Computed values

crystal  space group  theory  largest atom-resolved magnetic moment [Bohr magnetons]  magnetization [T]  abs(P(E$_{F}$)) [%]  energy by which FM order is favored over the best competing order [meV per magnetic atom]
NaTlMnO$_{4}$  P$\bar{3}$m1, no. 164  DFT (r2SCAN)  0.85  0.11  100  16